DFT results

| compound | space group | theory | calculated least direct gap [eV] |
|---|---|---|---|
| monoclinic CuTe₂Cl | P2₁/c | HSE06 | 1.61 |